Simulation summary

| Formula | System | Theory | Length of the new Sb-In bond in the product [Å] | Length of the new H-P bond in the product [Å] |
|---|---|---|---|---|
| clean mixed-dimer InP(001)-2×4 | reaction SbH3(g) → SbH2* + H* (dissociative adsorption; SbH2 goes to the In atom and H to the P atom) at the two atoms of one dimer (bare In and bare P), lateral cell size 2.77 nm² | r²SCAN+rVV10 | 2.82 | 1.42 |